First-principles data

| Formula | Symmetry | Functional | Result |
|---|---|---|---|
| PtTi₂Se₆ | No. 12 | r2SCAN+rVV10 | Pt 5d contribution to N(EF) in states per eV per Pt atom 0.005; Ti 3d contribution to N(EF) in states per eV per Ti atom 0.12; Se 4p contribution to N(EF) in states per eV per Se atom 0.029 |
| CaYGa | No. 63 | DFT-r2SCAN | Ca 3d contribution to N(EF) in states per eV per Ca atom 0.52; Y 4d contribution to N(EF) in states per eV per Y atom 0.91; Ga 4s contribution to N(EF) in states per eV per Ga atom 0.014; Ga 4p contribution to N(EF) in states per eV per Ga atom 0.25 |